Calculated properties

With SevenNet-l3i5 (machine-learned potential), we obtain for tetragonal PtCd₂Zn (P4/mmm, tetragonal) (uniaxial [001] strain of -1%) a strain energy of 0.471 meV per atom and a uniaxial tensile stress (negative in compression) of -0.854 GPa.
Calculations on monoclinic LuGa₂AlO₆ (Cm, monoclinic) (+1.5% (001) biaxial strain) with GGA-PBE yield a strain energy of 4.419 meV per atom and an avg. in-plane stress (+ = tension) of 4.158 GPa.
With GGA-PBEsol, we obtain for trigonal Mg₂CdZnO₄ (P3m1, trigonal) (strained +6.75% in shear between [1-100] and [0001]) a strain energy of 5.720 meV per atom and a σ_shear of 2.131 GPa.
Calculations on triclinic Si₂As₃PO₁₄ (P1, triclinic) ((001) plane strained biaxially by +2%, remaining dimensions unchanged) with GGA-PBEsol (remark: doubtful) yield a strain energy of 8.172 meV per atom.
Calculations on monoclinic ZrTiO₄ (P2/c, monoclinic) (+2.4% (001) biaxial strain) with GGA-PBEsol yield a strain energy of 11.58 meV per atom and an avg. in-plane stress (+ = tension) of 6.262 GPa.
Calculations on tetragonal Sn₂Si₃Ge₅ (I-4m2, tetragonal) ((100) plane strained biaxially by +3%, remaining dimensions unchanged) with MACE-MPA-0 (machine-learned potential) yield a strain energy of 17.86 meV per atom and an avg. in-plane stress (+ = tension) of 3.578 GPa.
With r²SCAN, we obtain for tetragonal CaTiO₃ (I4/mcm, tetragonal) (uniaxial [110] strain of -2%) a strain energy of 4.525 meV per atom and a uniaxial tensile stress (negative in compression) of -6.305 GPa.
Calculations on monoclinic KLaSiS₄ (P2₁/m, monoclinic) ((001) plane strained biaxially by +2.4%, remaining dimensions unchanged) with GGA-PBEsol yield a strain energy of 5.867 meV per atom and an avg. in-plane stress (+ = tension) of 1.553 GPa.
Calculations on tetragonal Ba₂Zr₂N₃F₃ (P4mm, tetragonal) (-1% (001) biaxial strain) with GGA-PBE yield a strain energy of 2.228 meV per atom and an avg. in-plane stress (+ = tension) of -1.968 GPa.
Calculations on a two-dimensional (2D) nanosheet of InTeI (uniaxial ε = +3% along the shortest lattice translation) with SevenNet-l3i5+D3(BJ) (machine-learned potential) yield a strain energy of 1.869 meV per atom and a σ2D (uniaxial, tensile positive) of 0.421 N/m.
With rev-vdW-DF2, we obtain for monoclinic Sn₂Ge₃Se₅ (C2/m, monoclinic) (+2% (001) biaxial strain) a strain energy of 6.480 meV per atom and an avg. in-plane stress (+ = tension) of 1.986 GPa.
With PBE+D3(BJ), we obtain for monoclinic NbSe₂Br₂ (C2/m, monoclinic) ((001) plane strained biaxially by +3.6%, remaining dimensions unchanged) a strain energy of 20.58 meV per atom and an avg. in-plane stress (+ = tension) of 3.348 GPa.
Calculations on trigonal Ga₂AlP₃ (P3m1, trigonal) (+1% (0001) biaxial strain) with r²SCAN yield a strain energy of 2.521 meV per atom and an avg. in-plane stress (+ = tension) of 1.996 GPa.
With GGA-PBE, we obtain for CuPt-ordered GaAlAs2 (R3m) (+3.6% biaxial strain in the (0001) plane, other dimensions held) a strain energy of 27.87 meV per atom and an avg. in-plane stress (+ = tension) of 4.891 GPa.
With MACE-MPA-0 (machine-learned potential), we obtain for rhombohedral Co₂PtCu₄ (R3m, rhombohedral) (-2.4% (0001) biaxial strain) a strain energy of 16.90 meV per atom and an avg. in-plane stress (+ = tension) of -9.595 GPa.
Calculations on tetragonal KNaNiF₄ (I4mm, tetragonal) (uniaxial [110] strain of -1%) with PET-OMat-S+D3(BJ) (machine-learned potential) yield a strain energy of 0.281 meV per atom and a uniaxial tensile stress (negative in compression) of -0.646 GPa.
With PET-MAD-S 1.6 (machine-learned potential), we obtain for monoclinic Ta₂Nb₂CN₃ (Cm, monoclinic) (uniaxial [100] strain of +1.5%) a strain energy of 2.007 meV per atom and a uniaxial tensile stress (negative in compression) of 3.820 GPa.
With PET-OMAD-S (machine-learned potential), we obtain for TaNb2P3 (Fdd2) (+1.5% biaxial strain in the (001) plane) a strain energy of 7.243 meV per atom and an avg. in-plane stress (+ = tension) of 4.995 GPa.
Calculations on monoclinic Ga₃AlP₂As₂ (Pm, monoclinic) (-1.6% (001) biaxial strain) with GGA-PBE yield a strain energy of 5.778 meV per atom and an avg. in-plane stress (+ = tension) of -2.564 GPa.
Calculations on rhombohedral MgZnSiGeO₆ (R3, rhombohedral) (uniaxial [0001] strain of -0.5%) with PET-OMat-S (machine-learned potential) yield a strain energy of 0.189 meV per atom and a uniaxial tensile stress (negative in compression) of -1.269 GPa.
With MACE-MPA-0 (machine-learned potential), we obtain for tetragonal BaCaTi₂O₆ (P4/mmm, tetragonal) (+4.5% (110) biaxial strain) a strain energy of 49.83 meV per atom and an avg. in-plane stress (+ = tension) of 13.14 GPa.
Calculations on Ge5Si3 (Cm) (-4.5% biaxial strain in the (001) plane, other dimensions held) with PET-OMAD-S (machine-learned potential) yield a strain energy of 54.48 meV per atom and an avg. in-plane stress (+ = tension) of -9.945 GPa.
Calculations on Nb (Im-3m) (+2% biaxial strain in the (001) plane) with MEAM (force field) yield a strain energy of 9.864 meV per atom and an avg. in-plane stress (+ = tension) of 4.308 GPa.
Calculations on orthorhombic Hf₃ZrO₈ (Amm2, orthorhombic) (uniaxial [001] strain of +2%) with MACE-MPA-0 (machine-learned potential) yield a strain energy of 3.404 meV per atom and a uniaxial tensile stress (negative in compression) of 4.618 GPa.
Calculations on monoclinic Sc₃InN₄ (C2/m, monoclinic) (uniaxial [001] strain of +1.5%) with PET-OMat-S (machine-learned potential) yield a strain energy of 2.614 meV per atom and a uniaxial tensile stress (negative in compression) of 4.735 GPa.
Calculations on orthorhombic PbZrO₃ (Amm2, orthorhombic) (+2.4% (001) biaxial strain) with GGA-PBE yield a strain energy of 12.69 meV per atom and an avg. in-plane stress (+ = tension) of 5.610 GPa.
With SevenNet-l3i5 (machine-learned potential), we obtain for a two-dimensional (2D) nanosheet of Ge₂SbAlS₅ (strained -1.6% along both in-plane axes) a strain energy of 1.242 meV per atom and a mean normal membrane stress (tension positive) of -0.643 N/m.
With PET-OMAD-S+D3(BJ) (machine-learned potential), we obtain for trigonal In₃Ga₅Se₆S₂ (P3m1, trigonal) (+1% (0001) biaxial strain) a strain energy of 1.541 meV per atom and an avg. in-plane stress (+ = tension) of 1.010 GPa.
Calculations on orthorhombic MgAl₂O₄ (Imma, orthorhombic) (-1.2% (010) biaxial strain) with PET-OMat-S (machine-learned potential) yield a strain energy of 3.783 meV per atom and an avg. in-plane stress (+ = tension) of -5.293 GPa.
Calculations on Ga3AsSb2 (Imm2) (+1.6% biaxial strain in the (001) plane) with MACE-MPA-0 (machine-learned potential) yield a strain energy of 2.885 meV per atom and an avg. in-plane stress (+ = tension) of 1.032 GPa.
With GGA-PBE, we obtain for tetragonal LiScCoH₅ (P4/nmm, tetragonal) (+1.5% (001) biaxial strain) a strain energy of 1.392 meV per atom and an avg. in-plane stress (+ = tension) of 2.013 GPa.
Calculations on monoclinic Ru₃AuAlB₇ (Pm, monoclinic) (-1% (001) biaxial strain) with GGA-PBEsol (remark: doubtful) yield a strain energy of 1.360 meV per atom.